With DFT-r2SCAN, we obtain for SrAgAu2Ge (space group Imm2) a η of the EFG at Sr of 0.02 and a η of the EFG at Ag of 0.69.